Calculated properties

| formula | symmetry | case | theory | remark | result | expt. |
|---|---|---|---|---|---|---|
| SrGe2O5 | P-1 | neutral Sr vacancy, 48-atom cell, from the pure elements | PET-OMat-S (machine-learned potential) | - | energy of formation 9.31 eV | - |
| SnMgKRbTe4 | I222 | - | r²SCAN | - | average bond length from Rb to its 10 closest atoms 3.750 Å | - |
| Mo2C | P-31m | Fe incorporated on the Mo sublattice (Fe_Mo), 1 in every 18 substituted | r²SCAN | - | a-axis length 5.199 Å; length of lattice vector c 4.744 Å; average distance from the dopant site to its 3 nearest neighbors 2.044 Å; per-atom volume change ΔV/V0 -0.780 % | - |
| Ga2AuZr | P4/mmm | Cd incorporated on the Ga sublattice (Cd_Ga), 1 in every 16 substituted | HSE06 | - | electronic density of states near the Fermi level (within about 0.4 eV) 0.327 states/eV per atom | - |
| MoMgF6 | C2/m | - | LDA | - | maximum site-projected spin moment 1.025 μB | - |
| (010) Mn2ScYCSi2 surface | Cm | thickness t = 5.5 Å | PBEsol+DMFT | - | maximum dynamically screened moment of a d shell in the paramagnetic state 2.596 μB; largest instantaneous d-shell moment m_inst 2.998 μB | - |
| (110) ZnPt4Co surface | P4/mmm | thickness t = 5.8 Å | PBEsol | - | electronic density of states near the Fermi level (within about 0.2 eV) 1.183 states/eV per atom; degree of spin polarisation around EF -28.81 %; maximum site-projected spin moment 2.070 μB | - |
| Mo2Zn3O9 | P21/m | Ag incorporated on the Zn sublattice (Ag_Zn) (site 3 of 3), 1 in every 6 substituted | PBEsol+SOC | - | calculated largest gap near EF 2.236 eV; calculated highest occupied to lowest unoccupied eigenvalue gap 0.473 eV | - |
| FeAsO4 | C2 | neutral As antisite on the Fe site (As_Fe), supercell of 24 atoms | PBEsol | - | net μ_spin per cell 5 μB; maximum site-projected spin moment 3.687 μB | - |
| (001) NiCo4 surface | Immm | thickness t = 18.3 Å | SevenNet-0 (machine-learned potential) | - | γ_surf 2.18 J m-2 | - |
| Ti2Ir2SiGe | Pmn21 | - | r²SCAN+D3(BJ) | - | electronic density of states near the Fermi level (within about 0.4 eV) 0.627 states/eV per atom | - |
| β-TaNO | P21/c | Hf substituting for Ta, 1 in 8 | r²SCAN | doubtful | ΔE_sub 0.40 eV | - |
| Nb2O3 | C2/c | - | TASK | - | electronic density of states near the Fermi level (within about 0.4 eV) 0.224 states/eV per atom | - |
| MgSnN2 | I-42d | (110) surface, 8.5 Å film | LDA | - | ionization potential 5.41 eV | - |
| MgI2 | P3m1 | two-dimensional crystal, 1 monolayer | rVV10 | - | electron effective mass m* 0.41 mₑ | - |
| monoclinic double perovskite NbInSr2O6 | - | Ge incorporated on the Nb sublattice (Ge_Nb), 1 in every 4 substituted | r²SCAN+D3(BJ)-ATM | - | net μ_spin per cell 1 μB; maximum site-projected spin moment 0.182 μB | - |
| Sc4C2F3 | P-3m1 | two-dimensional crystal, 1 monolayer | rVV10 | - | calculated energy band gap 0.00 eV | - |
| KMgBi | P4/nmm | neutral K vacancy, 24-atom cell, from the pure elements | PBEsol | - | energy of formation 1.71 eV | - |
| YRuGa | P-6m2 | - | HSE06 | - | electronic density of states near the Fermi level (within about 0.4 eV) 0.493 states/eV per atom | - |
| (11-20) Bi2Sn2Cu3Au surface | P3m1 | thickness t = 4.3 Å | r²SCAN | doubtful | electronic density of states near the Fermi level (within about 0.2 eV) 0.320 states/eV per atom | - |
| Ni4TiZrHfAs2P2 | Pm | - | r²SCAN | - | E_f -0.94 eV per atom | - |
| Al2InNi3 | - | slab model of the (110) surface, thickness: approx. 8 Å, indexing: ordered cell, substitution: Ga for outermost Al | r²SCAN-L | - | work function φ 4.58 eV | - |
| (101) PdSe surface | P42/mmc | thickness t = 12.7 Å | PBEsol | - | calculated energy band gap 0.00 eV | bulk PdSe (P42/m): band gap = 0.2 eV (thermal gap) |
| Hf3Zr4TaN8 | R-3m | Bi substituting for Zr (site 1 of 2), 1 in 8 | vdW-DF2 | - | electronic density of states near the Fermi level (within about 0.4 eV) 0.369 states/eV per atom | - |
| Sb2SSeTe | C2/m | - | HISS | - | calculated energy band gap 0.22 eV | - |
| Pd2Au8Ag | C2/m | (001) surface, 12.3 Å film | PBEsol | - | electronic density of states near the Fermi level (within about 0.2 eV) 0.346 states/eV per atom | - |
| InCdSbSe | - | slab model of the (11-20) surface, thickness: approx. 9 Å, indexing: ordered cell, substitution: P for outermost Sb | PBEsol | - | ionization potential 5.35 eV | - |
| WTa6C7 | P-1 | - | HSE06 | - | electronic density of states near the Fermi level (within about 0.4 eV) 0.287 states/eV per atom | - |
| Ge2Sn2STe3 | P4mm | - | SOGGA | - | atomic volume 26.3 Å3/atom | - |
| SnZnPd2La2 | Pmc21 | - | SOGGA | doubtful: it includes the strain energy of another functional's geometry | E_f -0.77 eV per atom | - |
| (10-10) BiMg5 surface | R32 | thickness t = 8.0 Å | PBEsol | - | electronic density of states near the Fermi level (within about 0.2 eV) 0.436 states/eV per atom | - |
| Ca2Cu4SiAs3 | P-4m2 | - | r²SCAN | - | calculated energy band gap 0.00 eV | - |